cubic double perovskite Sr2FeMoO6: theory against experiment

Lattice constant a. In the lab it is 7.888 Å (double perovskite). Calculations give 7.855 Å with PBEsol.